Simulation summary

RPBE ΔSCF on r2SCAN+rVV10 geometries predicts that a surface Co atom (bonded to 9 Co, and to C of the adsorbate; 0.1 Å above the adsorbate-free surface's top heavy atom; one of 3 alike) beside the adsorbed product of the step Mo(CO)6 → Mo(CO)5* + CO* on bare (0001)-oriented cobalt surface (coverage 1.19 per nm²) (remark: its lab check passed, but had no case like this; its calibration, in a metal, may not carry over; the product may have lower forms; about the mean of a spin-split line) has a Co 2p3/2 core-level binding energy relative to E_F (calibrated against one experimental peak) of 778.14 eV.